DFT results

a-HfSiO4, reaction Si-O + H2O → Si-OH + H-O of one molecule with one Si-O bond, one reaction site chosen for a low transition state: 1.65 Å bond, attacked Si 4-fold coordinated by O, leaving O linked to 1 Si and 2 Hf, making angles of 102° and 127° with the bond | rev-vdW-DF2 on r2SCAN+rVV10 geometries (remark: barely checked against measurements; a learned potential made the glass; other bonds change too; probably about 0.2 eV too low, to judge by coupled cluster on molecules; the search is unsure in glasses with a metal; the highest of 2 saddles; includes the molecule's move from another atom, where it may react more easily; the attacked bond doesn't fully break; a higher saddle may lie on the way) | activation barrier ΔE‡ referenced to the molecule's most stable precursor state at the bond 0.38 eV